Simulation summary

Q: What does rMGGAC give for Pb6S2SeTe3 (C2/m)?
A: The calculated smallest direct gap is 1.046 eV.